formula	symmetry	system	method	result
LaBiO$_3$(010) surface	P2$_1$/c	6.3 Å thick layer	HISS+SOC	conduction band minimum below the vacuum level 2.00 eV
Pd$_2$PTe$_3$	P-3m1	-	GGA-PBEsol	computed electronic band gap 0.00 eV